First-principles data

CdHg2La (Fm-3m), constrained to the LaHg2Tl lattice
functional: BLYP
remark: doubtful
DOS within ~0.2 eV of EF: 0.626 states/eV per atom
average Fermi velocity: 6.354 10⁵ m/s